DFT (LDA) gives Tl substituting for Al (site 1 of 5) in InGa2Al5As8 (Cm, #8) (1 in every 10 substituted) (remark: doubtful: it includes the strain energy of another functional's geometry) a substitution energy E_sub of 1.43 eV.
MACE-MPA-0 (machine-learned potential) gives Te substituting for S in SrLa2S2F4 (I4/mmm, #139) (1 in every 8 substituted) a substitution energy E_sub of 2.02 eV.
r²SCAN+SOC predicts that Sn substituting for In (next to 4 Ag and 6 Au) in Au3Ag2In3 (C2/m) (1 in 9) (remark: doubtful: it includes the strain energy of another functional's geometry) has a substitution energy E_sub of 0.38 eV.
PET-OMat-S (machine-learned potential) predicts that Pt substituting for Pd in Ca4PdAg (P4/mcc, #124) (1 in every 4 substituted) has a substitution energy E_sub of -0.61 eV.
PET-OMat-S (machine-learned potential) gives Ru substituting for Si in Cu2HgSiS4 (Pmn2_1, #31) (1 in every 4 substituted) a substitution energy E_sub of 2.05 eV.
SOGGA gives Co substituting for Pd in delta-Pd2Al3 (P-3m1) (1 in 18) a substitution energy E_sub of 0.77 eV.
PET-OMat-S (machine-learned potential) gives Fe substituting for vanadium (site 2 of 2) in V4AuC2S (P-6m2, #187) (1 in every 16 substituted) a substitution energy E_sub of 1.28 eV.
DFT-r2SCAN gives Pb substituting for Sn (site 1 of 2) in MoPd12Sn3 (P4/mmm, #123) (1 in every 6 substituted) a substitution energy E_sub of 0.77 eV.